Simulation summary

At the HISS level, oxygen vacancy (V_O) close to the interface between amorphous ZrO$_2$ and amorphous Al$_2$O$_3$ (site in the amorphous Al$_2$O$_3$ film, 0.0 Å off interface 1, bonds to 2 aluminum and 1 zirconium) (remark: one site in one model; shallow levels aren't counted; a lower structure may be missing) shows an energetically favored charge state with the Fermi level at the top of the valence band of amorphous ZrO$_2$ of 2 e and a defect charge state with the Fermi level at the conduction band edge of amorphous ZrO$_2$ of 0.00 e.